First-principles data

With PBEsol, we obtain for the (0001) surface plane of 4H-Ge (film thickness: 6.6 Å, termination: H) an electron affinity (EA) of 3.9 eV.

With HSE06@PBE, we obtain for the (010) surface plane of BiSb₃Se₂Te₄ (Cm, No. 8) (t_film = 4.2 Å) an electron affinity (EA) of 3.3 eV.

Calculations on the (110) surface plane of B3 AlP (t_film = 7.7 Å) with revPBE+D3(BJ) yield an electron affinity (EA) of 4.4 eV.

With PBE, we obtain for a nanosheet of BiSb₃Se₆ an electron affinity (EA) of 4.9 eV.

With PBEsol, we obtain for the (112̄0) surface plane of ZnMgS₂ (R3m, No. 160) (t_film = 5.8 Å) an electron affinity (EA) of 3.3 eV.

Calculations on a sheet of Sb2Se2Te (R3m) (1 layer) with PBE+D3(BJ) (remark: doubtful) yield an electron affinity (EA) of 4.2 eV.

Calculations on the (112̄0) surface plane of GaAlP₂ (P3m1, No. 156) (t_film = 7.8 Å) with LDA yield an electron affinity (EA) of 4.0 eV.

With PBEsol, we obtain for the (112̄0) surface plane of Ca₂SeTe (R3m, No. 160) (t_film = 4.7 Å) an electron affinity (EA) of 2.9 eV.

Calculations on the (110) surface plane of chalcopyrite ZnGeP₂ (I4̄2d, No. 122) (t_film = 7.8 Å) with PBE+D3(BJ) yield an electron affinity (EA) of 4.6 eV. Experimentally, ZnGeP2 (I-42d) has an electron affinity of 3.5 eV.

Calculations on a (001) surface slab of CsI (~8 Å thick, outermost Cs replaced by Tl) with LDA yield an electron affinity (EA) of 3.1 eV.

Calculations on the (001) surface plane of AlN (Fm3̄m, No. 225) (t_film = 8.1 Å) with PBEsol yield an electron affinity (EA) of 1.5 eV. Experiment gives AlN (wurtzite, P63mc) an electron affinity of 1.9 eV (298 K).

With PBEsol+D3, we obtain for a nanosheet of ZnMgCl₄ (C2/m, No. 12) (1-layer-thick film) an electron affinity (EA) of 3.3 eV.

With PBEsol, we obtain for the (010) surface plane of WPSb (Cmc2₁, No. 36) (t_film = 6.0 Å) an electron affinity (EA) of 4.7 eV.

Calculations on the (100) surface plane of orthorhombic perovskite TiCaO₃ (t_film = 8.2 Å) with PBEsol yield an electron affinity (EA) of 4.0 eV.

Calculations on the (001) surface plane of rock salt SrO (t_film = 15.6 Å) with HSE06@PBE yield an electron affinity (EA) of 1.0 eV. Experiment gives SrO (Fm-3m) an electron affinity of 1 eV.

With r2SCAN, we obtain for the (11-20) surface of hexagonal LiO (P63/mmc) (7.9 Å film) an electron affinity (EA) of 2.4 eV.

With HSE06@PBE, we obtain for the (100) surface plane of GeSiO₄ (P4̄2₁m, No. 113) (t_film = 4.4 Å) an electron affinity (EA) of 3.6 eV.

With LDA, we obtain for a nanosheet of Sc₂Te₃ (R3̄m, No. 166) (2-layer) an electron affinity (EA) of 5.1 eV.

Calculations on the (010) surface plane of Ti₂ThO₆ (C2/m, No. 12) (t_film = 7.6 Å) with HSE06 yield an electron affinity (EA) of 2.7 eV.

With HSE06@PBE, we obtain for a sheet of SnGeSb4Te8 (Cm) (1 layer) (remark: doubtful) an electron affinity (EA) of 4.2 eV.

With LDA, we obtain for the (001) surface plane of C (Ia3̄, No. 206) (film thickness: 4.5 Å, termination: H) an electron affinity (EA) of 1.3 eV.

With optB88-vdW, we obtain for the (112̄0) surface plane of AlSc₃N₄ (R3̄m, No. 166) (t_film = 7.7 Å) an electron affinity (EA) of 3.4 eV.

With LDA, we obtain for the (110) surface of alpha-Sn (Fd-3m) (9.2 Å film, hydrogen-capped) an electron affinity (EA) of 3.7 eV.

With PBEsol, we obtain for the (100) surface plane of ZrO₂ (P4₂/nmc, No. 137) (t_film = 9.0 Å) an electron affinity (EA) of 2.1 eV. Measurements on ZrO2 (phase not stated) find an electron affinity of 2.5 eV.

With PBEsol, we obtain for the (112̄0) surface plane of SnCdAs₂ (R3̄m, No. 166) (t_film = 4.0 Å) an electron affinity (EA) of 4.0 eV. Measurements on SnCdAs2 (I-42d) find an electron affinity of 4.9 eV.

With PBE, we obtain for the (0001) surface plane of alpha-quartz SiO₂ (P3₁21, No. 152) (t_film = 5.5 Å) an electron affinity (EA) of 4.6 eV. As measured, SiO2 (phase not stated) has an electron affinity of 0.9 eV.

Calculations on a sheet of InGaSSe (R3m) (1 layer) with LDA (remark: doubtful) yield an electron affinity (EA) of 4.8 eV.

Calculations on the (010) surface plane of GeSc₂SeTe₃ (Imm2, No. 44) (t_film = 8.6 Å) with HSEsol yield an electron affinity (EA) of 3.9 eV.

With PBE+D3(BJ), we obtain for a sheet of Janus SnSSe (P3m1) (4 layers) (remark: doubtful) an electron affinity (EA) of 5.0 eV.

With PBE0@PBE, we obtain for a nanosheet of SrBaF₂I₂ an electron affinity (EA) of 1.6 eV.

Calculations on the (112̄0) surface plane of AlGaN₂ (P3m1, No. 156) (t_film = 9.4 Å) with HSE06@PBE yield an electron affinity (EA) of 3.1 eV.

With r2SCAN+D3(BJ)-ATM, we obtain for the (112̄0) surface plane of CaKCO₃F (P6̄m2, No. 187) (t_film = 5.2 Å) an electron affinity (EA) of 1.3 eV.